When Si–C acid hydrolysis by H3O⁺(aq) in SiC or SiCO modeled as a Si(OH)2F-CH2SiH3 cluster (3 more waters included explicitly, 1 mol dm⁻³ etchant, proceeds directly with no adduct) is calculated with ωB97M-V/SMD//B3LYP-D4 (remark: this method missed its lab check; probably too high, as the hydronium must stay beside the bond), the Gibbs energy of the reactant complex relative to the separated reactants (25 °C) is 32.2 kJ/mol, the Gibbs energy of the first transition state relative to the separated reactants (H transfer, 25 °C) is 172.2 kJ/mol, the Gibbs energy of the intermediate relative to the separated reactants (with the bond whole, 25 °C) is 162.4 kJ/mol and the Gibbs energy of the product complex relative to the separated reactants (25 °C) is -30.7 kJ/mol.